Simulation summary

Calculations on Sr6Pd3Pt [P21/m] with r2SCAN yield a states at the Fermi level of 0.41 per eV per atom.
Calculations on Ca3Fe2Ge4 [C2/m] with r2SCAN yield a states at the Fermi level of 0.33 per eV per atom.
With r²SCAN+rVV10, we obtain for Rb2TlNpSe4 [P2/m] a states at the Fermi level of 0.24 per eV per atom.
Calculations on Ta3Te4 [C2/m, #12] with r2SCAN yield a states at the Fermi level of 0.47 per eV per atom.